Calculated properties

[r²SCAN shifted to the HSE06 gap] Cu2HgSiSe3S (space group #8): n (λ = 589 nm, E nearly ⊥ bc) = 3.13, n at 589 nm along the indicatrix axis 10° from the crystallographic c axis = 3.19, refractive index n along [010] at λ = 589 nm = 3.32
[r²SCAN+U+rVV10] Rb2WI2Br4 (space group #139): first-neighbor distance r(W–Br) = 2.54 Å, first-neighbor distance r(W–I) = 2.80 Å, first-neighbor distance r(Rb–I) = 3.74 Å
[r2SCAN meta-GGA] Rh5Pt4Zn (space group #47): volume-normalized absorption cross section of a small nanosphere in water (400–700 nm) = 9.2 μm²/μm³, volume-normalized absorption cross section of a small nanosphere in water (700–1350 nm) = 1.7 μm²/μm³
[r2SCAN meta-GGA] LaScNi2Sn2 (space group #164): average QTAIM atomic volume of La = 24.2 Å3, average QTAIM atomic volume of Sc = 11.0 Å3, average QTAIM atomic volume of Ni = 18.3 Å3, average QTAIM atomic volume of Sn = 26.9 Å3
[r²SCAN+U] BiMnO3 (space group Cc): enthalpy of formation = -1.68 eV per atom
[r²SCAN shifted to the HSE06 gap] KLi6SbO6 (space group #166): photon energy at which the direct absorption coefficient reaches 1 μm⁻¹ = 5.73 eV, calculated absorption onset energy minus bandgap = 0.53 eV, photon energy at which the direct absorption coefficient reaches 10 μm⁻¹ = 6.26 eV, direct absorption coefficient at 589 nm = 0.00 per μm, theoretical maximum power conversion efficiency of a 0.5 μm thick solar cell from direct absorption = 0.0 %
[r2SCAN meta-GGA] Sr2IrPt3Ge4 (space group P-4m2): 4p orbital population per Ge atom (occupied states) = 3.0, Ge 4p-band center vs. E_F (occupied states) = -3.85 eV
[r2SCAN meta-GGA] YTaGe (space group #129): calculated E_g (with SOC) = 0.00 eV
[r2SCAN meta-GGA] Ca2GaAl2 (space group #12): reflectance (λ = 450 nm) = 59 %, reflectance (λ = 550 nm) = 57 %, reflectance (λ = 633 nm) = 54 %, reflectance (λ = 650 nm) = 54 %
[r2SCAN meta-GGA] Sr3Ca2Si2N6 (space group #15): ΔE_hull = 0.0 meV atom⁻¹, cohesive energy = 4.95 eV per atom, mass per unit volume = 3.96 g/cm³
[r2SCAN meta-GGA] Sc2Ru3Ga3 (space group #47): reflectance (λ = 450 nm) = 49 %, reflectance (λ = 550 nm) = 48 %, reflectance (λ = 633 nm) = 54 %, reflectance (λ = 650 nm) = 54 %
[r2SCAN meta-GGA] ZnNb2Se4 (space group #12): ρλ along the worst axis = 68.8 ×10⁻¹⁶ Ω m²